Computed values

Compound  Symmetry  System  Functional  Remark  Result
monoclinic MgZn4O5  C2/m, #12  +0.75% uniaxial strain along [001]  r2SCAN  doubtful  directionally averaged hole effective mass (harmonic mean) 0.895 mₑ
monoclinic YScTa2O8  P2, #3  +0.75% uniaxial strain along [100]  LDA  doubtful  directionally averaged hole effective mass (harmonic mean) 1.911 mₑ
monoclinic Al4Te2SeS  Pm, #6  +0.5% biaxial strain in the (100) plane  PBE  -  directionally averaged hole effective mass (harmonic mean) 1.466 mₑ; E(ε) − E(0) 0.196 meV per atom; mean biaxial stress (tension positive) 0.236 GPa
orthorhombic In3AlP4  Amm2, #38  +2% uniaxial strain along [010], other dimensions held  PBE  -  directionally averaged hole effective mass (harmonic mean) 0.163 mₑ; E(ε) − E(0) 3.520 meV per atom; uniaxial stress (tension positive) 2.254 GPa